DFT results

Formula & Symmetry & Case & Method & Remark & Dissociation barrier of adsorbed CH$_{4}$ (r2SCAN) [eV] & r2SCAN activation energy for CH$_{4}$ dissociation from the gas phase [eV] & Transition-state energy E$_{TS}$ for dissociative adsorption of CH$_{4}$ (r²SCAN) [eV] \\
\hline
monoclinic potassium cobalt oxide (K$_{2}$CoO$_{2}$) & P2$_{1}$/c, No. 14 & (10-1)-oriented surface & DFT-r2SCAN & on (10−1), C next to Co, H to Co and O & 1.44 & 1.309 & 1.31 \\
orthorhombic Ti$_{5}$V intermetallic & Amm2, No. 38 & (010)-oriented surface & DFT-r2SCAN & on (010), next to Ti & 0.61 & 0.52 & 0.52 \\